First-principles data

Calculations on Cd1 Se2 Sn1 (R3m) with HSE06+D3 yield a calculated band gap of 0.92 eV. Calculations on the (010) surface of La2CuSn6 (Amm2) (4.5 Å film) with HISS yield a calculated band gap of 0.00 eV. With MS1, we obtain for the La5 P1 Se4(110) surface (I4/mmm) (9.0 Å thick) a calculated band gap of 0.00 eV. Calculations on Cs2 S1 Sr2 Te2 (C2/m) with r2SCAN meta-GGA yield a calculated band gap of 2.91 eV. With r2SCAN meta-GGA, we obtain for Ti2CrCN2 (Immm) a calculated band gap of 0.00 eV. With vdW-DF2, we obtain for the Pt3 Si1(010) surface (C2/m) (11.7 Å thick) a calculated band gap of 0.00 eV. With HSE06 hybrid DFT, we obtain for B4 Cr1 Fe1 Nb4 (P4/m) a calculated band gap of 0.00 eV. Calculations on Ag3 Br1 Se3 Te1 (R3m) with HSE06 hybrid DFT yield a calculated band gap of 1.85 eV. With HISS, we obtain for the Hf2 Si2 W1(101) surface (P4/mbm) (13.0 Å thick) a calculated band gap of 0.00 eV. With HSE06 hybrid DFT, we obtain for a (100) film of In1 Mg1 Pt1 (about 14 Å thick, with tin in place of the outermost indium) a calculated band gap of 0.00 eV. With HSE06 hybrid DFT, we obtain for N2 S2 Sr5 (C2/m) a calculated band gap of 1.66 eV. With HSE06 hybrid DFT, we obtain for the (100) facet of bismuth orthophosphate (BiPO4) (Cmcm) (7.0 Å thick) a calculated band gap of 5.34 eV. As measured, bulk BiPO4 (phase not stated) has an optical gap of 4.2 eV (Tauc-type extrapolation, hydrothermal powder, UV-Vis diffuse reflectance). With r2SCAN+D3(BJ)-ATM, we obtain for Cs2 Sb1 (Pnma) a calculated band gap of 0.59 eV. With DFT (PBEsol), we obtain for the H2 Pd1 Rb2(001) surface (I4/mmm) (12.7 Å thick) a calculated band gap of 1.13 eV. With HSE06 hybrid DFT, we obtain for the N1 O2 Zr6(001) surface (Pnnm) (9.7 Å thick) a calculated band gap of 0.00 eV. Calculations on the Sb2 Ti8 Zn1(001) surface (C2/m) (6.4 Å thick) with DFT (PBEsol) yield a calculated band gap of 0.00 eV. With DFT-LDA, we obtain for the Al2 As2 B1 P1(11-20) surface (P3m1) (7.5 Å thick) a calculated band gap of 0.71 eV. Calculations on Os2 Si2 Y1 (I4/mmm) with HSE06 hybrid DFT yield a calculated band gap of 0.00 eV. Calculations on Hf1 Mn2 O8 W1 (Cmmm) with LDA+U (remark: not the ground state) yield a calculated band gap of 1.02 eV. Calculations on Sr2As3P3 (Cm) with r2SCAN meta-GGA yield a calculated band gap of 0.00 eV. Calculations on Hf6In2N (P-3m1) with HSE06 hybrid DFT yield a calculated band gap of 0.00 eV. Calculations on the Pd1 Rh8(100) surface (I4/mmm) (8.0 Å thick) with DFT (PBEsol) yield a calculated band gap of 0.00 eV. Calculations on ordered TiTe1.5Se1.5 (Pm) with HSE06+D3(BJ) yield a calculated band gap of 0.00 eV. With HSE06 hybrid DFT, we obtain for the (100) surface of Zn3Se2Te (I-4m2) (6.1 Å film) a calculated band gap of 2.50 eV. With HISS, we obtain for cesium hexafluoroiodate(V) (CsIF6) (R-3) a calculated band gap of 5.81 eV. Calculations on the (101) surface of Sc5Ru4Pt (P4/mmm) (6.2 Å film) with HSE06 hybrid DFT yield a calculated band gap of 0.00 eV. With HSE06 hybrid DFT, we obtain for F6 Pb1 Zn1 (R-3) a calculated band gap of 3.96 eV. With DFT (PBEsol), we obtain for As5 In6 P1 (P31m) a calculated band gap of 0.00 eV. With DFT (PBEsol), we obtain for In3SbS6 (P21/m) a calculated band gap of 1.46 eV. With DFT-LDA, we obtain for the Ga2 Mg1 Y2(100) surface (P4/mbm) (7.3 Å thick) a calculated band gap of 0.00 eV. With r2SCAN meta-GGA, we obtain for the (110) facet of copper antimony disulphide (CuSbS2) (C2/c) (4.9 Å thick) a calculated band gap of 0.83 eV. In the lab, bulk CuSbS2 (Pnma) shows a band gap of 1.5 eV (approximate). Calculations on the (11-20) surface of AlB3As4 (R3m) (8.7 Å film) with r2SCAN meta-GGA yield a calculated band gap of 0.62 eV.